Ca₂CuO₃ (calcium copper oxide) (#71), Cd_Ca, 1 in 10 / HSE12s / electronic DOS in a window of about ±0.4 eV centered on the Fermi energy: 0.099 states/eV per atom
ordered CaCuAs₀.₅Sb₀.₅ (#187) / PBEsol / incompressibility: 63 GPa
(101) ordered Hf₂Sn₀.₅Ge₀.₅ surface (#124), 8.4 Å film / HSE06 / work function φ: 3.59 eV
Y2BiO2 (I4/mmm), Mn substituting for Y, 1 in 10 / r²SCAN / electronic DOS in a window of about ±0.4 eV centered on the Fermi energy: 0.136 states/eV per atom / near-EF spin polarization: 3.46 % / total spin magnetic moment of the cell: 4.023 Bohr magnetons
Ti-Bi compound Ti₃Bi (#15), Hf_Ti (10-fold site), 1 in 24 / optB88-vdW / electronic DOS in a window of about ±0.4 eV centered on the Fermi energy: 1.114 states/eV per atom
ordered OsSi₀.₂₅Ge₀.₇₅ (#146) / PBEsol / ν_VRH: 0.340 / longitudinal wave speed cL in a polycrystal: 4.636 km/s / polycrystalline shear wave velocity: 2.284 km/s / elastic-constant Debye temperature TD: 314.5 K
Co-Pd-Al compound Co₄PdAl₅ (#123), (110)-oriented surface, 7.9 Å film / PBEsol / mean nearest-neighbor separation: 2.436 angstrom / film thickness (nucleus to nucleus): 6.201 angstrom / min. internuclear distance: 2.372 angstrom
(100) ordered Cd₀.₂Hg₀.₄Zn₀.₄Te surface (#5), 5.0 Å film / AM05 (remark: doubtful: it includes the strain energy of another functional's geometry) / surface energy γ: 0.31 J/m^2
ordered In₀.₆₂₅Al₀.₃₇₅P₀.₃₇₅As₀.₆₂₅ (#6) / TM / theoretical largest Eg near the Fermi energy: 0.998 eV / theoretical energy separation between the highest filled and lowest empty states: 0.998 eV
Na₂UO₃ (sodium uranium oxide) (#12), (010)-oriented surface, 5.1 Å film / r²SCAN / ionization potential: 2.45 eV
NbFeP (niobium iron phosphide) (#62) / HISS / mean atomic volume: 12.2 A^3/atom
ordered InTe₀.₅Se₀.₂₅S₀.₂₅ (#160), Si_In (site 1 of 4), 1 in 16 / r2SCAN+D3(BJ)-ATM+SOC / substitution energy: 1.87 eV
HfNb₄N₅ (hafnium niobium nitride) (#87) / HSE06 (remark: doubtful: it includes the strain energy of another functional's geometry) / formation energy per atom: -1.27 eV/atom
Pt-Au compound Pt₇Au₂ (#162), (0001)-oriented surface, 20.6 Å film / vdW-DF-C09 / theoretical band gap: 0.00 eV
Ti5Ta3N4 (P4mm), Cl substituting for N (site 4 of 4), 1 in 16 / SOGGA (remark: doubtful: it includes the strain energy of another functional's geometry) / substitution energy: 4.62 eV
monoclinic Ga2S3 (Cc) / HSE06 / theoretical largest Eg near the Fermi energy: 2.952 eV / theoretical energy separation between the highest filled and lowest empty states: 2.952 eV [measured: band gap = 3.2 eV]